substrate-free Hf0.5Zr0.5O2 film with a thickness of 5 cation layers, cut parallel to the (110) plane of the polar Pca21 crystal, c-axis polarization, alternating hafnium and zirconium planes, uncovered surfaces by r²SCAN+rVV10 (remark: not checked against measurements) -> E_surf (mean of both faces) 2.08 J/m², relative energy ΔE referenced to monoclinic P21/c bulk 994.2 meV per cation, bulk energy of the parent phase with respect to monoclinic P21/c bulk 39.3 meV per cation, magnitude of the vacuum-level step across the film 0.27 eV
unsupported (-101) nanosheet comprising 8 cationic layers of m-ZrO2 (P21/c), clean surface, 1×2 supercell by r²SCAN on r²SCAN+rVV10 geometries (remark: not checked against measurements) -> E_surf (mean of both faces) 1.47 J/m², relative energy ΔE referenced to monoclinic P21/c bulk 404.3 meV per cation, magnitude of the vacuum-level step across the film 0.00 eV